* CoAg3Zn4 (P4/mmm): HSE06 (remark: doubtful: it includes the strain energy of another functional's geometry) E$_{form}$ 0.04 eV per atom
* chrome carbide (No. 167): LDA E$_{form}$ -0.11 eV per atom; vs lab value: Cr3C2 (orthorhombic, Pnma): formation enthalpy = -87.8 kJ/mol, or -0.182 eV/atom (298 K)
* Co$_7$La$_2$PtSi$_2$ (No. 12): MACE-MPA-0 (machine-learned potential) E$_{form}$ -0.39 eV per atom
* SrPb2Sn3Se9 (C2): LDA (remark: doubtful: it includes the strain energy of another functional's geometry) E$_{form}$ -0.48 eV per atom
* Sc2ZrPd (P4/mmm): SevenNet-0 (machine-learned potential) (remark: doubtful: it relaxed to a cell whose proportions differ from the given one's by over 8%) E$_{form}$ -0.48 eV per atom
* Li$_3$Lu$_3$SSe$_5$ (No. 8): PBEsol E$_{form}$ -1.70 eV per atom
* Sc3Pd2 (P4/mbm): HSE06 (remark: doubtful: it includes the strain energy of another functional's geometry) E$_{form}$ -0.82 eV per atom
* BCr$_2$Pt$_6$ (No. 225): r2SCAN E$_{form}$ -0.34 eV per atom
* Cu$_2$MgS$_2$Se$_2$Si (No. 42): PBEsol+D3(BJ) E$_{form}$ -0.63 eV per atom
* Y2OBr2 (C2/m): rev-vdW-DF2 E$_{form}$ -2.49 eV per atom
* GeRu$_2$SiZr (No. 107): HSE06 E$_{form}$ -0.80 eV per atom
* Au$_3$In (No. 59): r2SCAN+SOC (remark: doubtful: it includes the strain energy of another functional's geometry) E$_{form}$ -0.14 eV per atom